Calculated properties

Within r2SCAN+rVV10, PtSnTe [P213] is found to have a shear modulus of 63 GPa and a Young's modulus of 159 GPa.
Within DFT (r2SCAN), ordered CdTe0.2S0.8 [No. 119] is found to have a density of 5.00 g/cm³, an energy above competing phases of 24 meV/atom and a cohesive energy of 2.68 eV/atom.
Within r2SCAN+rVV10, chalcopyrite CuBS2 is found to have a shear modulus of 70 GPa and a Young's modulus of 177 GPa.
Ti2ZnGa [P4/mmm] was studied in DFT (r2SCAN), where its formation energy equals -0.4 eV per atom.
Fe4YGe2 [No. 136] was studied in DFT (r2SCAN), where its net magnetic moment equals 1.4 μB per atom.
In3Mg [No. 221] was studied in DFT (r2SCAN), where its bulk modulus equals 46 GPa.
A (10-13) slab of GeSb4S7 [No. 164] was studied in the study of adsorption in HSE06+D4 (starting from r2SCAN+D4's structures), where its adsorption energy of CO by HSE06+D4 equals -0.22 eV.
Within DFT (r2SCAN), Rh4La3Si4 [No. 71] is found to have a calculated band gap of 0.0 eV.
Within RPBE, a (110) slab of BeGeSb2 [No. 122] (remark: on (110), O next to Be, H to Sb) is found to have a barrier to splitting adsorbed H2O in RPBE of 0.57 eV, a transition-state energy for splitting H2O in RPBE of -0.119 eV and an energy of H2O's fragments side by side in RPBE of -0.49 eV.
Within r2SCAN+rVV10, Sb3AsTe6 [No. 8] is found to have a volume of 32 Å³ per atom.
Hg2CdTeSe2 [Cmc21] was studied in r2SCAN+rVV10, where its shear modulus equals 13 GPa and its Young's modulus equals 35 GPa.
BaMnCuAs2 [I-4m2] was studied in DFT (r2SCAN), where its formation energy equals -0.8 eV per atom.
The (011) surface of La3Pt4In4 [Immm] was studied in the study of a molecule's splitting in DFT (r2SCAN, on a path from the gas that only a learned potential relaxed) (remark: on (011)), where its barrier to splitting gaseous H2S in r2SCAN equals 0.00 eV.
Be7ZnCd24O32 [No. 8] was studied in hybrid DFT (HSE06), where its calculated band gap with spin-orbit coupling equals 1.77 eV, its density equals 6.47 g/cm³ and its energy above competing phases equals 72 meV/atom.
Within DFT (r2SCAN), the (01-1) surface of Sr4ZrN4 [P-1] is found to have a surface energy of 0.9 J/m².
Within RPBE, Hf3CuSi3 [C2/m] (remark: −1.56 eV on another face) is found to have an adsorption energy of CO by RPBE of -1.00 eV.